clean silver (111) surface, ordered monolayer of the phosphonic acid C11H23O3P (R-PO(OH)2 → RPO3H* + ½ H2, R = undec-10-enyl), 3.97 molecules/nm², 2 per cell
functional: rev-vdW-DF2
number of gauche bonds in the tails: 0 per cell
mean number of bonds to the surface: 3 per molecule
mean bond length from the molecule's O to the surface's Ag: 2.38 Å

glassy Na₂Si₂O₅, one triplet O2 molecule, at one cell's bottleneck, in a ring of 3 Na, 3 Si and 6 O atoms, centred 1.8 Å from the nearest atom of the undisturbed glass, closest contact O to Na 2.35 Å
functional: r²SCAN+rVV10
remark: not checked against measurements; a learned potential made the glass; bonds of the glass change; the search can miss sites where the gas takes an electron or reacts; one of the path's saddles is unconfirmed, so the barrier may be too low
barrier to permeation (highest point of the easiest path through the glass, relative to the free gas): 0.71 eV
barrier to diffusion (highest point of the easiest path through the glass, relative to the lowest site): 0.86 eV
zero-point correction to the barrier to permeation: 0.04 eV

aqueous cleavage of the Ga-O bond of Ga(OH)2(H2O)-OSn(OH)3 (a cluster model of an oxide of In, Ga, Zn or Sn, such as IGZO or ITO) by water, pure-water hydrolysis, 3 explicit water molecules added
functional: PBE0-D3(BJ)/SMD//B3LYP-D4
remark: this method missed its lab check; includes the metal's uptake of water; the metal may hold too few waters; forms with a further bridge, which can be much lower, were left out
Gibbs energy of the reactant complex relative to the separated reactants (25 °C): -58.9 kJ/mol
Gibbs energy of the transition state relative to the separated reactants (Ga-O breaks, 25 °C): -29.1 kJ/mol
Gibbs energy of the product complex relative to the separated reactants (25 °C): -50.3 kJ/mol

the gas-phase dissociation As(NMe2)3⁺ → As(NMe2)2 + NMe2⁺ (rearranged)
functional: ωB97M-V//ωB97X-D3(BJ)
remark: not checked against measurements
dissociation energy at 0 K: 0.93 eV

gas-phase reaction between TiCl₄ and SiHCl yielding the insertion product Ti(SiHCl₂)Cl₃
functional: ωB97M-V//ωB97X-D3(BJ)
remark: this method missed its lab check on transition metals' reaction enthalpies
reaction enthalpy at 298 K: -127.4 kJ/mol
Gibbs energy of reaction at 100 °C and 1 bar: -70.1 kJ/mol
Gibbs energy of reaction at 200 °C and 1 bar: -53.2 kJ/mol
Gibbs energy of reaction at 300 °C and 1 bar: -36.3 kJ/mol
Gibbs energy of reaction at 400 °C and 1 bar: -19.3 kJ/mol

a single Mg adatom on θ-TaN(0001), with a full layer of NH in the places of the next N
functional: RPBE
remark: the same calculation in r2SCAN+rVV10 missed its lab check on barriers; an idealized termination
hopping diffusion barrier in the easiest direction: 0.574 eV

gaseous Cu(acac)(N2), name: (acetylacetonato)(dinitrogen)copper
functional: G0W0@ωB97X-D3(BJ)//ωB97X-D3(BJ)
remark: not checked against measurements
binding energy of occupied level 19 (counted from the highest, with levels of like energy grouped): 17.3 eV
binding energy of occupied level 20 (counted from the highest, with levels of like energy grouped): 18.9 eV
binding energy of occupied level 21 (counted from the highest, with levels of like energy grouped): 20.6 eV
binding energy of occupied level 22 (counted from the highest, with levels of like energy grouped): 22.2 eV
binding energy of occupied level 23 (counted from the highest, with levels of like energy grouped): 23.6 eV
binding energy of occupied level 24 (counted from the highest, with levels of like energy grouped): 24.3 eV

clean ruthenium (101̄0) surface, ordered monolayer of the phosphonic acid C4H11O3P (R-PO(OH)2 → RPO3H* + ½ H2, R = butyl)
functional: rev-vdW-DF2
remark: this kind of calculation missed its lab check
packing density with the lowest energy per molecule (out of 3.49 and 4.36): 4.36 molecules/nm²

adsorbate-free NiO(100), etch step *OH + *OH → *O + H2O(g) (H2O forming from OH and a neighbouring OH; once the site has reacted with 2 HBr), 1.38 nm^2 surface supercell
functional: ωB97M-V//r²SCAN+rVV10
remark: not checked against measurements; no Hubbard U; the initial surface may have a lower form
activation barrier: 2.08 eV
reverse barrier (from the adsorbed products): 0.54 eV

monoclinic HfO₂ (space group P2₁/c), Lu–S defect pair (Lu_Hf–S_O), charge -1, on the O site with 3 Hf at 2.04 to 2.14 Å, atom: S with 4 Hf at 2.37 to 3.16 Å, 1 Lu at 2.63 Å and 8 O at 2.66 to 3.00 Å, part of the defect
functional: HSE06 ΔSCF on r²SCAN geometries
remark: such values missed their lab check, which had only other elements
core-level S 2p binding-energy shift (relative to S on O's site at charge 0): -0.34 eV

gaseous BMe(OiPr), name: isopropoxo(methyl)boron
functional: binary-encounter-Bethe (BEB) theory on G0W0 levels//ωB97X-D3(BJ)
remark: not checked against measurements
electron energy at the peak of the ionization cross section: 75 eV

additional H atom in a-Ta₅₀Si₂₀N₃₀, one cell, lowest-energy site, neighbours Ta 1.85 Å, Ta 1.85 Å, N 2.41 Å, zero-point energy not included
functional: RPBE on rescaled r²SCAN geometries
remark: not checked against measurements; a learned potential made the glass
solution energy at the most stable site (per atom, from H2 gas): -0.05 eV

α-GaN, B–Ga defect pair (B_Ga–Gaᵢ), charge 0, spin 1/2, about Cs symmetry, nucleus: N with 4 Ga at 1.91 to 1.98 Å, 2.66 Å from the atom with the most spin, mean of 2 alike
functional: DD-PBE0 on HSE06 geometries
isotropic ¹⁴N hyperfine coupling a: 3.43 MHz
axial ¹⁴N hyperfine coupling b (A∥ = a + 2b): 0.58 MHz
quadrupole coupling eQVzz/h of ¹⁴N: -0.96 MHz
net spin on the atom (in its Voronoi cell): 0.010 electrons

GaAlAs2 (P-4m2) with Te on 3.12% of the As sites (6.8×10²⁰ cm⁻³), ordered alloy, periodic array of neutral dopants, at the undoped r2SCAN lattice, no spin-orbit coupling
functional: TASK on r²SCAN geometries
remark: not checked against measurements
energy of the conduction valley at Γ relative to the band edge (undoped host): 0.160 eV
change on doping in the energy of the conduction valley at Γ relative to the band edge: -0.004 eV
energy of the conduction valley at 0.94 of the way from Γ to M relative to the band edge (undoped host): 0.352 eV
change on doping in the energy of the conduction valley at 0.94 of the way from Γ to M relative to the band edge: -0.021 eV

interstitial H near the interface of ZrO2/SiO2 on Si(001), 2.0 Å into the amorphous ZrO2 from interface 3, the second interface of SiO2 with ZrO2, bonded to 1 O at charge +1, bonded to 2 Zr at charge -1
functional: HSE06
remark: one site in one model; shallow levels aren't counted; its depth differs with its charge
stable charge with the Fermi level at the VBM of Si: 1 e
stable charge with the Fermi level at the CBM of Si: -1 e

clean AlAs(110), reaction GaCl3(g) → GaCl2* + Cl* (dissociative adsorption; GaCl2 goes to the As atom and Cl to the Al atom) at two bonded surface atoms (bare Al and bare As), 1.36 nm² cell
functional: r²SCAN+rVV10
remark: the saddle may be that of another motion; charges from the smooth valence density
Bader charge of the reacting As atom at the transition state: -1.43 e
Bader charge of the reacting Al atom at the transition state: 2.10 e
Bader charge of the reacting Ga atom at the transition state: 1.12 e
Bader charge of the reacting Cl atom at the transition state: -0.82 e

amorphous SiOCN with 11 at.% H (Si₄₀O₄₀N₁₈C₁₀H₁₄ model), reaction Si-N + CH3OH → Si-OCH3 + H-N of one molecule with one Si-N bond, at one Si–N bond (1.74 Å) chosen for its low-lying transition state, where the attacked Si has 1 O and 3 N neighbors and the leaving N has 3 Si, at 110° and 115° to the bond
functional: transition-state theory on r²SCAN+rVV10
remark: not checked against measurements; the glass is a bond-switching model; the attacked bond doesn't fully break; no tunnelling or back reaction
log10 of the prefactor in s⁻¹ (including the zero-point term, 900 °C): 12.4

polar orthorhombic (Pca21) HfO₂ with Al on 12.5% of the cation sites and Mo on 6.25% of the cation sites, cell and ions relaxed to zero stress, single Hf₂₆Al₄Mo₂O₆₄ SQS cell
functional: LDA
remark: not checked against measurements; uncertain, as one strain is very soft
Hill bulk modulus: 176 GPa
Hill shear modulus: 96 GPa

elementary step H₂O₂_ad → 2 OH_ad on Mo(110) with a Cl precoverage of 8.9 × 10¹⁴ atoms/cm², cell cross-section 1.12 nm^2
functional: harmonic transition-state theory on RPBE//rev-vdW-DF2
remark: the layer rearranges into a higher form than its reference, and a lower one may exist; the barrier may be too high, as the path starts above the reactants' lowest state; the saddle is mainly another motion than the bond's breaking
log10 of the backward rate constant in s⁻¹ (300 °C, per site at unit coverages): -27.9

β-Ga2O3 (space group C2/m), C on O's site next to interstitial Li, charge -1, on the O site with 4 Ga at 1.87 to 2.07 Å, atom: Li with 3 O at 1.80 to 1.89 Å, 1 C at 2.21 Å and 2 Ga at 2.25 to 2.30 Å, part of the defect
functional: PBEsol ΔSCF on r²SCAN geometries
remark: such values missed their lab check, which had only other elements
core-level Li 1s binding-energy shift (relative to Li on Ga's site at charge -2): 0.73 eV

Ta₅N₆ (space group P6₃/mcm), bound O–vacancy pair, with the vacancy on the Ta site,, most stable of the nonequivalent Ta vacancy sites, O with 2 Ta and 4 N neighbors, including vacancy formation, O and Ta chemical potentials set by O₂ gas and pure Ta
functional: PBEsol on rescaled r²SCAN geometries
remark: not checked against measurements; the real crystal is probably full of vacancies, unlike this ideal one; a site further from the vacancy may bind it more
solution energy (without zero-point energy): 1.83 eV
solution energy (with zero-point energy from r2SCAN): 1.89 eV

Si(111)-(2×2) with adatoms and rest atoms, originally bare, with an adsorbed HF density of 7.8 nm⁻², removal of one surface atom as SiF3(g), 1.53 nm^2 surface supercell
functional: r²SCAN+rVV10
remark: not checked against measurements; a rebuilt layer, which a real surface needn't reach; an upper bound
removal energy (at the easiest site found, with any ligands taken from the surface): 2.89 eV

(0001) surface of β-Si₃N₄ covered with NH₂ (6.0 nm⁻²) and NH (6.0 nm⁻²), reaction N-Zr(C5H5)(NH2)(NMe2)* + NH3 → N-Zr(C5H5)(NH2)2* + HNMe2 (co-reactant's ligand exchange; following N-H* + ZrCp(NMe2)3 → N-Zr(C5H5)(NMe2)2* + HNMe2 and then N-Zr(C5H5)(NMe2)2* + NH3 → N-Zr(C5H5)(NH2)(NMe2)* + HNMe2; the grafted Zr is bonded to one NH of the surface), slab area 1.50 nm² per cell
functional: HSE06-D3(BJ)//r²SCAN+rVV10
remark: not checked against measurements
adsorption energy before reaction (negative if bound): -0.40 eV
reaction energy (from the separated reactants to the separated products): 0.32 eV
reaction energy (from the separated reactants to the separated products, at the best site found): 0.18 eV
reaction energy (from the separated reactants to the adsorbed products, before desorption): 0.21 eV
desorption energy of the gaseous product: 0.10 eV

TaC (space group Fm3̄m), free-standing [111] NW (diameter 0.61 nm), modeled as a periodic Ta₁₀C₁₀ cell of 20 atoms
functional: r2SCAN
remark: this method missed its lab check on elements' work functions; magnetic here, unlike the bulk, perhaps spuriously
work function: 3.70 eV